First-principles data

With DFT-HSE06, we obtain for tetragonal Ba4Po3O10 [I4/mmm] a calculated direct gap Eg^dir of 0.27 eV and a calculated energy gap including spin-orbit interaction of 0.00 eV.
With DFT-r2SCAN, we obtain for Nb3As [P42/n] (remark: metallic, and in good metals electrons carry most of the heat) a Pugh ratio (K/G) of 2.82, a longitudinal wave velocity of 5.78 km/s, a transverse speed of sound of 2.83 km/s, a vm of 3.18 km/s, a θ_Debye of 366 K and a minimum lattice thermal conductivity κ_min of 0.95 W/mK.
With r2SCAN+rVV10, we obtain for orthorhombic (NH4)2PO3F [Pna21] a minimum N–H interatomic distance of 1.02 Å, a minimum P–O interatomic distance of 1.50 Å and a minimum P–F interatomic distance of 1.61 Å.
With DFT-r2SCAN, we obtain for monoclinic V6W3Ru [P21/m] a V 3d contribution to N(EF) in states per eV per V atom of 0.62, a W 5d contribution to N(EF) in states per eV per W atom of 0.34 and a Ru 4d contribution to N(EF) in states per eV per Ru atom of 0.21.
Calculations on monoclinic CaGe3Cl8 [Cm] with r2SCAN+rVV10 yield a b-axis hole effective mass of 0.21 m_e and a hole eff. mass (c direction) of 2.8 m_e.
With r2SCAN+U shifted to the HSE06 gap, we obtain for rhombohedral KLi2CeCl6 [R3] a long-wavelength index of refraction of 1.62, an optical permittivity ε_opt of 2.62, an optical constant n at 589 nm of 1.63, a long-wavelength Δn of 0.010, a birefringence at a wavelength of 589 nm of 0.010 and an Abbe number Vd of 61.
Calculations on monoclinic CaIn6Ga2 [C2/m] with DFT-r2SCAN yield a minimum In–Ga interatomic distance of 2.82 Å, a dNN(In–In) of 3.08 Å and a minimum Ca–Ga interatomic distance of 3.16 Å.
With DFT-r2SCAN, we obtain for rhombohedral Ti2Rh2In3 [R-3m] an incompressibility of 121 GPa.
Calculations on monoclinic Ca2InSn [P21/m] with DFT-r2SCAN yield a bare intraband plasma frequency ħω_p of 2.62 eV, a lowest principal unscreened plasma frequency of 1.32 eV, an energy of the lowest plasmon mode of 11.37 eV, an opaque-surface solar absorptance α_sol of 53 %, a luminous transmittance of a 10 nm thick film of 26 % and a hyperbolic spectral bandwidth Δ(ħω) of 0.38 eV.
With r2SCAN+rVV10, we obtain for triclinic C12H5CrF10O2P [P-1] a minimum H–C interatomic distance of 1.08 Å, a minimum C–O interatomic distance of 1.16 Å, a minimum C–F interatomic distance of 1.33 Å, a dNN(C–C) of 1.40 Å, a minimum Cr–C interatomic distance of 1.82 Å and a minimum C–P interatomic distance of 1.83 Å.
Calculations on orthorhombic ScTi2Ru [Immm] with DFT-r2SCAN yield a Sc 3d contribution to N(EF) in states per eV per Sc atom of 0.35, a Ti 3d contribution to N(EF) in states per eV per Ti atom of 0.86 and a Ru 4d contribution to N(EF) in states per eV per Ru atom of 0.15.
Calculations on Mg4Ru2GeSi [P-6m2] with DFT-r2SCAN yield an avg. Bader vol. (Mg) of 6.6 Å3, an avg. Bader vol. (Ru) of 33.7 Å3, an avg. Bader vol. (Ge) of 22.3 Å3 and an avg. Bader vol. (Si) of 21.1 Å3.
With DFT-r2SCAN, we obtain for NiAl6 [Cmcm] a hyperbolic spectral bandwidth Δ(ħω) of 0.00 eV and a mean interband ε″ (800–2500 nm) of 102.
Calculations on monoclinic Rb3PaPu2Se6 [C2/m] with DFT-HSE06 yield a calculated direct gap Eg^dir of 0.44 eV.
With DFT-r2SCAN, we obtain for trigonal BiPdSbO6 [P312] a conduction-band effective mass of 0.64 m_e.
Calculations on tetragonal Ti2NbGa [P4/mmm] with DFT-r2SCAN yield a magnitude of e²qQ/h at the Nb site of 33.1 MHz, a Nb NQR frequency ν_NQR (highest line) of 5.51 MHz, a gallium electric field gradient (Vzz) of 1.07 ×10²¹ V/m², a gallium electric field gradient (EFG) asymmetry parameter of 0.00, a magnitude of e²qQ/h at the Ga site of 4.41 MHz and a Ga NQR frequency ν_NQR (highest line) of 2.21 MHz.
Calculations on BaNi2In5 [Immm] with DFT-r2SCAN yield a density of states at the Fermi energy of 0.31 per eV per atom.
Calculations on rhombohedral Na3MgIn3Cl8 [R-3m] with r2SCAN+rVV10 shifted to the HSE06 gap yield an ordinary refractive index at 589 nm of 1.97 and a nc(589 nm) of 1.98.
With DFT-r2SCAN, we obtain for tetragonal NaCaOF [P4/mmm] a conduction-band effective mass of 0.49 m_e.
Calculations on orthorhombic BaPbSi2O6 [Cmcm] with DFT-r2SCAN yield a Pugh ratio (K/G) of 1.82, a longitudinal wave velocity of 4.73 km/s, a transverse speed of sound of 2.66 km/s, a vm of 2.96 km/s, a θ_Debye of 352 K and a minimum lattice thermal conductivity κ_min of 0.89 W/mK.
With DFT-r2SCAN, we obtain for tetragonal CaSc [P4/nmm] a magnitude of e²qQ/h at the Sc site of 9.41 MHz and a Sc NQR frequency ν_NQR (highest line) of 2.02 MHz.
Calculations on monoclinic Pm2Cl3 [C2/m] with DFT-HSE06 (remark: 4f levels left out) yield a calculated direct gap Eg^dir of 1.17 eV.
Calculations on orthorhombic MoRhIr2 [Amm2] with DFT-r2SCAN yield a mean atomic volume of 14.2 Å^3/atom.
With DFT-r2SCAN, we obtain for PuPO4 monazite a modulus of the Pu atomic spin moment with SO coupling of 4.34 Bohr magnetons and a net spin moment with SOC of 4.85 μB per formula unit.